Task: estimate the r2SCAN+rVV10 result for a free-standing (001) slab of monoclinic (P21/c) Hf₀.₅Zr₀.₅O₂ with 8 cation layers (Hf and Zr planes interleaved one by one, at the film's relaxed in-plane lattice constants, as-cut reference areas, both faces bare) (remark: not checked against measurements).
Answer: surface energy γ (mean of both faces) 1.78 J/m², ΔE_tot w.r.t. the bulk P21/c phase 369.7 meV per cation, relative energy of the parent bulk polymorph, referenced to bulk monoclinic P21/c 0.4 meV per cation and unsigned vacuum potential jump ΔV_vac between opposite faces 0.18 eV

Task: estimate the one-shot HSE06 on r2SCAN+rVV10 orbitals and geometries result for a free-standing (011) slab of monoclinic (P21/c) ZrO₂ with 8 cation layers (38 Å² surface cell, 3 H₂O added to each of the top and bottom faces) (remark: the same calculation in r2SCAN+rVV10 missed its lab check).
Answer: surface energy γ (mean of both faces, relative to the crystal and free H2O at 0 K) -0.14 J/m² and adsorption energy per H₂O relative to the bare film (negative if favorable) -1.281 eV

Q: What does one-shot HSE06 on r2SCAN+rVV10 orbitals and geometries give for a free-standing cubic (P4̄3m) HfO₂(111) slab with 5 cation layers (at +3% biaxial strain, bare, held to its symmetry) (remark: not checked against measurements; keeps its phase only while its symmetry is held)?
A: The surface energy γ (mean of both faces, relative to the equally strained crystal) is 1.38 J/m² and the excess energy over the strain-free bulk monoclinic polymorph (P21/c) is 638.0 meV per cation.

Task: estimate the r2SCAN+rVV10 result for a free-standing brookite TiO₂(111) slab with 3 cation layers (9.2 x 5.4 x 5.1 Å reference cell for hkl, uncovered surfaces) (remark: not checked against measurements).
Answer: surface energy γ (mean of both faces) 1.20 J/m² and unsigned vacuum potential jump ΔV_vac between opposite faces 0.00 eV

Q: What does r2SCAN+rVV10//rev-vdW-DF2 give for a (211)-oriented surface of Al₃Ta intermetallic (space group I4/mmm, No. 139) (outer planes as cut: Al/Ta/Al/Al at depths of 0.0/0.4/0.8/1.3 Å, axes: 3.8 × 3.8 × 8.6 Å) (remark: not checked against measurements)?
A: The surface energy γ (at mid-range chemical potentials) is 2.54 J/m².

Q: What does r2SCAN+rVV10 on rescaled PBEsol geometries give for the (331) surface of NiSi2 (fluorite structure, unreconstructed, terrace ending in a whole Si-Ni-Si layer, vicinal to (111), second lowest-energy edge termination in PBEsol at midway chemical potentials, whose least coordinated atom is Ni with 4 neighbours, with 1 fewer Si atom per period than the crystal and its terraces would have) (remark: not checked against measurements)?
A: The surface energy γ (chemical potentials midway between the pure elements' limits) is 1.64 J/m².

Q: What does PBEsol on r2SCAN+rVV10 geometries give for a freestanding (001)-oriented film of θ-phase Al₂O₃ (C2/m, 6 cation layers thick) (2×1 slab with HF adsorbed on both sides, 3 per 34 Å² on each, indexed to a 11.8 × 2.9 × 5.6 Å cell) (remark: not checked against measurements)?
A: The surface energy γ (mean of both faces, relative to the crystal and free HF at 0 K) is -1.02 J/m², the E − E(bulk R3̄c corundum + free HF) at 0 K is -87.1 meV per cation, the energy of the crystal that it was cut from relative to the bulk α (corundum, R-3c) phase is 94.7 meV per cation and the adsorption energy per HF relative to the bare film (negative if favorable) is -2.400 eV.